Within r²SCAN, the 99Ru Mössbauer spectrum of La$_{8}$PdRh$_{2}$Ru [P2/m] is found to have a Ru Mössbauer isomer shift with respect to ruthenium metal of 0.44 mm/s, a quadrupole coupling eQV_zz at the Ru site of -0.39 mm/s, an electric field gradient (EFG) V$_{zz}$ at ruthenium nuclei of -5.03 ×10²¹ V/m² and a Ru quadrupolar asymmetry parameter η$_{Q}$ of 0.42.
Within r²SCAN, the 99Ru Mössbauer spectrum of RuZn$_{5}$ [Immm] is found to have a Ru Mössbauer isomer shift with respect to ruthenium metal of -0.66 mm/s, a quadrupole coupling eQV_zz at the Ru site of -0.19 mm/s, an electric field gradient (EFG) V$_{zz}$ at ruthenium nuclei of -2.47 ×10²¹ V/m² and a Ru quadrupolar asymmetry parameter η$_{Q}$ of 0.55.